crystal & symmetry & method & result \\
\hline
InNi$_2$Sn & Pmmn & DFT-r2SCAN & avg. Bader vol. (Ni) 14.6 Å^3; avg. Bader vol. (In) 19.4 Å^3; avg. Bader vol. (Sn) 19.9 Å^3 \\
KNbOBr2Cl2 & C2 & r²SCAN+SOC & SOC-induced valence-band spin splitting 91 meV; valence-band spin-splitting constant 0.64 eV Å; spin-splitting energy ΔE (CB) 0.00 meV \\